First-principles data

PBEsol gives Pt2SrPbO6 (#187) an average volume per atom of 14.0 Å³ per atom.